Calculated properties

Br1 I2 Na3 (P1, triclinic), P1-ordered, unlike-pair fraction 50%
functional: r²SCAN
remark: doubtful: it includes the strain energy of another functional's geometry
energy relative to the Imm2 order: 1.970 meV/atom

Ba5 Ca2 Sr3 Zn2 (I4mm, tetragonal), I4mm-ordered, unlike-pair fraction 29%
functional: r2SCAN+SOC
remark: doubtful: it includes the strain energy of another functional's geometry
energy relative to the Imm2 order: 8.946 meV/atom

In1 S2 Se2 Ta2 (Cc, monoclinic), Cc-ordered, unlike-pair fraction 71%
functional: DFT-LDA
remark: doubtful: it includes the strain energy of another functional's geometry
energy relative to the Imm2 order: 20.18 meV/atom

As1 Sb1 (Pmma, orthorhombic), Pmma-ordered, unlike-pair fraction 67%
functional: rev-vdW-DF2
energy relative to the Imm2 order: 46.85 meV/atom

Cd3 S2 Te1 (Cm, monoclinic), P1 ordering
functional: Stillinger-Weber (force field)
energy relative to the Imm2 order: 12.44 meV/atom

Pb2 S1 Sn1 Te2 (C2/m, monoclinic), C2/m ordering
functional: MS1
remark: doubtful: it includes the strain energy of another functional's geometry
energy relative to the Imm2 order: -0.971 meV/atom

Mg2 O7 Sr1 Ti2 (Cm, monoclinic), Cm-ordered, unlike-pair fraction 50%
functional: r²SCAN
energy relative to the Imm2 order: 99.19 meV/atom